DFT results

With GGA-PBE, we obtain for a neutral vacant O site (2-fold site) in ordered Hf0.5Ti0.5O2 in P21/m, monoclinic (supercell of 24 atoms) a largest shift of a host atom of 0.284 Å.
Calculations on substitutional Sb on the Si site in sinoite (disilicon dinitride oxide) (1 out of 12) with LAK (remark: doubtful: it includes the strain energy of another functional's geometry) yield a substitution energy of 6.40 eV.
Calculations on Mg3ZnO4 in P3m1 with revPBE (remark: doubtful: it includes the strain energy of another functional's geometry) yield an energy of formation of -2.19 eV/atom.
With GFN1-xTB (tight binding), we obtain for substitutional Bi on the Se site (next to 3 Nb) in WNbS2Se2 in P3m1, trigonal (25% Bi doping) a density of states within about 0.4 eV of the Fermi level of 0.582 states/eV per atom.